hybrid DFT (HSE06) run on CuSnU (P6₃/mmc, hexagonal) finished: computed band gap = 0.00 eV; vs lab value: band gap = 0 eV (CaIn2 type, a metal, no gap)
PBE0+SOC run on ordered Ba₀.₅Ca₀.₅TiO₃ (Pmm2, orthorhombic), under biaxial strain of -1.2% in the (100) plane finished: computed band gap = 4.38 eV